Calculated properties

An In atom (neighbours O at 2.09, 2.18, 2.19 and 2.27 Å; nearest metal Zn at 3.03 Å; 1.96 Å from the defect) with the most spin in its sphere at an O vacancy with one H 3.5 Å away (charge 0; as H on metal; the missing O was bonded to 3 In; the metals nearest to the vacant site are In at 2.0 Å, In at 2.3 Å, In at 2.5 Å, In at 2.8 Å and Zn at 3.4 Å) in amorphous In-Ga-Zn oxide (In:Ga:Zn = 5:1:6) was studied in DFT-r2SCAN (remark: not checked against measurements; a learned potential made the glass; it may ionize in a larger cell; this method's Ga and In couplings were 30 to 70% too small in two measured radicals; the isotropic part lacks core polarization; this form is never the stable one in HSE06), where its a$_{iso}$(¹¹⁵In) equals 2819 MHz, its principal ¹¹⁵In hyperfine coupling constant of least magnitude equals 2742 MHz, its second-strongest principal hyperfine coupling to the indium-115 nucleus equals 2749 MHz and its ¹¹⁵In HFCC (largest-magnitude principal component) equals 2965 MHz. Within DFT-r2SCAN, an In atom (neighbours O at 2.03, 2.12, 2.13 and 2.29 Å; H at 1.88 Å; nearest metal In at 3.10 Å; 1.88 Å from the defect) at an O vacancy holding one H (charge 0; as H on metal; the missing O was bonded to 3 In; nearest metals In at 2.3 Å, In at 2.3 Å, In at 3.0 Å, Zn at 3.2 Å and Ga at 3.2 Å) in amorphous InGaZnO4 of low density (4.75 g/cm³) (remark: not checked against measurements; a learned potential made the glass; this method's Ga and In couplings were 30 to 70% too small in two measured radicals; the isotropic part lacks core polarization; this form is never the stable one in HSE06) is found to have an a$_{iso}$(¹¹⁵In) of -33.7 MHz, a principal ¹¹⁵In hyperfine coupling constant of least magnitude of -28.1 MHz, a second-strongest principal hyperfine coupling to the indium-115 nucleus of -36.2 MHz and a ¹¹⁵In HFCC (largest-magnitude principal component) of -36.8 MHz.